Computed values

[r2SCAN on HSE06 geometries] o-hafnia (Pca21, no. 29), O vacancy, charge +1, spin 1/2, on the O site with 3 Hf at a mean 2.10 Å, about C1 symmetry, nucleus: O with 4 Hf at 2.12 to 2.29 Å, 2.12 Å from the atom with the most spin (remark: the electron may be partly the host's own): quadrupole coupling eQVzz/h of ¹⁷O = -1.17 MHz, net spin on the atom (in its Voronoi cell) = 0.014 electrons
[DD-PBE0 on HSE06 geometries] InGaZnO4 (P2/m), N on O's site, Ga and Zn ordered in rows, charge +1, spin 1, on the O site with 2 Ga and 2 Zn at a mean 1.99 Å, about Cs symmetry, nucleus: O with 2 Ga at 1.88 to 1.94 Å and 1 Zn at 2.05 Å, 2.83 Å from the atom with the most spin, mean of 2 alike (remark: this charge is never the stable one; the sign means little, as η is near 1): quadrupole coupling eQVzz/h of ¹⁷O = 3.58 MHz